First-principles data

[r2SCAN] ceria (CeO2) (space group Fm-3m), interstitial Fe: net atomic charge of Fe from Bader analysis, defect charge state +5 = 1.83 e, net atomic charge of Fe from Bader analysis, defect charge state +3 = 1.46 e, net atomic charge of Fe from Bader analysis, defect charge state +2 = 1.37 e, net atomic charge of Fe from Bader analysis, defect charge state +1 = 1.11 e